Simulation summary

1. lithium-doped Cu2O with a dopant concentration of 10^18.5 cm⁻³, grown at 1100 °C and anion share 0.3: VASP (PBEsol) acceptor energy level 0.145 eV